Relaxed structures from a DFT study of the aqueous cleavage of the Zr-O bond of Zr(OSiH3)2(OH)-OSiH3 (a cluster model of a silicate of Zr) by HCl; 3 further explicit waters, its parts already together

They can include metastable forms and fragments. Learned potentials proposed many of the starting structures.

The reactants' complex (1 Cl, 17 H, 7 O, 3 Si and 1 Zr atoms, singlet), relaxed in B3LYP-D4 in a continuum of water:
29
pbc="F F F"
O 0.13 -0.16 -1.987
Zr 0.132 -0.408 0.31
O 0.015 -0.158 2.272
Si -0.304 0.455 3.749
O -0.781 -2.15 0.075
Si -1.632 -3.376 -0.584
O 2.03 -0.967 0.142
Si 3.583 -1.052 -0.344
Cl 0.729 2.753 -2.76
O -2.138 2.755 -1.474
O 0.769 1.794 0.18
O -1.874 0.603 0.016
H 0.712 -0.772 -2.466
H -0.815 1.847 3.64
H 0.929 0.47 4.581
H -1.328 -0.37 4.444
H -2.985 -2.911 -0.991
H -0.937 -3.909 -1.786
H -1.788 -4.479 0.399
H 4.42 -0.071 0.399
H 3.696 -0.756 -1.798
H 4.127 -2.413 -0.098
H -2.248 3.562 -0.947
H -1.269 2.861 -1.928
H 0.323 0.745 -2.353
H 0.296 2.427 0.746
H 0.825 2.212 -0.719
H -1.984 1.437 -0.537
H -2.632 0.031 -0.182

The products' complex (1 Cl, 17 H, 7 O, 3 Si and 1 Zr atoms, singlet), relaxed in B3LYP-D4 in a continuum of water:
29
pbc="F F F"
O -1.208 1.217 0.047
Zr -0.847 -0.744 0.432
O -1.94 -1.601 -0.996
Si -2.86 -2.824 -1.561
O 0.934 -0.875 -0.407
Si 2.544 -1.006 -0.641
O 0.927 2.655 -0.363
Si 1.572 2.746 -1.882
Cl -0.817 -2.922 1.754
O 1.965 1.855 2.018
O 0.147 -0.022 2.366
O -2.779 -0.476 1.725
H -1.937 1.748 0.398
H -3.477 -2.439 -2.858
H -3.95 -3.153 -0.604
H -2.043 -4.047 -1.778
H 2.827 -1.455 -2.029
H 3.218 0.299 -0.423
H 3.123 -1.996 0.306
H 1.533 1.428 -2.564
H 2.976 3.194 -1.731
H 0.83 3.726 -2.717
H 2.849 1.474 1.901
H 1.709 2.193 1.123
H 0.073 2.133 -0.231
H 0.476 -0.686 2.992
H 0.866 0.677 2.272
H -3.447 0.155 1.411
H -3.267 -1.254 2.041

An intermediate (1 Cl, 17 H, 7 O, 3 Si and 1 Zr atoms, singlet), relaxed in B3LYP-D4 in a continuum of water:
29
pbc="F F F"
O -1.127 0.317 -1.662
Zr -0.37 -0.655 0.266
O 0.076 1.204 0.821
Si 0.211 2.816 1.003
O 0.476 -1.689 1.749
Si 1.01 -3.073 2.424
O -2.257 -0.79 0.892
Si -3.667 -1.577 1.118
Cl -0.618 -2.789 -1.157
O 2.745 1.703 -1.594
O 0.295 2.234 -2.764
O 1.655 -0.631 -0.812
H -0.607 1.067 -2.086
H 1.59 3.27 0.676
H -0.738 3.537 0.112
H -0.082 3.204 2.408
H 2.089 -3.685 1.602
H 1.558 -2.802 3.78
H -0.092 -4.064 2.558
H -3.445 -2.887 1.786
H -4.351 -1.825 -0.179
H -4.573 -0.766 1.975
H 3.516 1.635 -2.18
H 3.022 2.289 -0.87
H -1.448 -0.247 -2.382
H -0.013 3.123 -2.529
H 1.196 2.154 -2.372
H 2.088 0.219 -1.093
H 1.86 -1.294 -1.489

An intermediate (1 Cl, 17 H, 7 O, 3 Si and 1 Zr atoms, singlet), relaxed in B3LYP-D4 in a continuum of water:
29
pbc="F F F"
O -0.636 1.85 -0.558
Zr 0.272 0.045 -0.825
O 0.386 0.013 -2.804
Si 0.624 -0.737 -4.236
O 2.13 0.566 -0.354
Si 3.424 0.804 0.61
O -0.016 -0.305 1.443
Si 0.482 -1.488 2.527
Cl 0.75 -2.478 -0.742
O -1.477 1.78 1.964
O -3.458 0.058 1.101
O -1.887 -0.726 -0.879
H -1.366 2.131 -1.129
H -0.328 -1.866 -4.404
H 2.009 -1.271 -4.328
H 0.416 0.224 -5.351
H 4.197 1.986 0.145
H 4.318 -0.383 0.587
H 3 1.043 2.015
H -0.349 -2.702 2.385
H 0.303 -0.911 3.88
H 1.905 -1.79 2.28
H -1.189 2.07 1.055
H -1.24 2.482 2.587
H -0.55 0.465 1.818
H -4.272 0.501 0.813
H -2.92 0.756 1.536
H -2.517 -0.433 -0.153
H -2.013 -1.683 -0.982

A reactant or product on its own (1 Cl, 7 H, 3 O, 2 Si and 1 Zr atoms, singlet), relaxed in B3LYP-D4 in a continuum of water:
14
pbc="F F F"
O -0.978 1.904 1.928
Zr -0.894 0.225 0.918
Cl -2.715 -1.236 1.631
O 0.803 -0.651 1.323
Si 2.276 -1.369 1.379
O -1.081 0.52 -0.997
Si -1.061 0.632 -2.635
H -1.369 2.752 1.668
H 2.819 -1.531 0.006
H 3.214 -0.538 2.175
H 2.158 -2.707 2.013
H -1.632 1.937 -3.054
H 0.333 0.528 -3.133
H -1.872 -0.465 -3.221
